Calculated properties

bare W(110) vs. amorphous Si3N4 (4.3 nm⁻² NH2, 4.3 nm⁻² NH), initial uptake of Mo(CO)6 after the inhibitor aniline (100 Pa; a layer with a one-molecule gap in each cell wherever it stays), at 10 Pa precursor by transition-state theory on rev-vdW-DF2//r2SCAN+rVV10 (no better than guessing on published processes) (remark: this method missed its lab check on sticking probabilities; first steps on ideal surfaces, not a film's selectivity; one patch of a glass that a learned potential made; the slab has a lower form; this approach missed its lab check on selectivity; uptake on W(110) may be too high) -> log10 of the uptake rate on W(110) over that on Si3N4 (150 °C) 13.2, log10 of the uptake rate on W(110) over that on Si3N4 (250 °C) 11.5, log10 of the uptake rate on W(110) over that on Si3N4 (350 °C) 10.3